DFT results

orthorhombic SrThBr6 (Pmma), selenium dopant on a bromine site (SeBr), Wyckoff 4i, x = 0.07, y = 0, z = 0.86, growth conditions giving the defect its lowest formation energy by r2SCAN+rVV10 with HSE06 band edges => formation energy with the Fermi level at midgap 0.59 eV
triclinic Fe3Al2Si3 (P-1), antimony dopant on a silicon site (SbSi), Wyckoff 2i, x = 0.46, y = 0.59, z = 0.65, growth conditions giving the defect its lowest formation energy by r2SCAN with HSE06 band edges => formation energy with the Fermi level at midgap 1.93 eV
tetragonal SrGaAlS4 (P4/nbm), gallium on the strontium site (GaSr), under the most favorable growth conditions for the defect by r2SCAN with HSE06 band edges (remark: further charges may be stable) => formation energy with the Fermi level at midgap 1.47 eV
monoclinic Zn2Sn2As3N (C2), tin vacancy (VSn), chemical potential limit: equilibrium with host decomposition phases by r2SCAN with HSE06 band edges (remark: further charges may be stable) => formation energy with the Fermi level at midgap 1.47 eV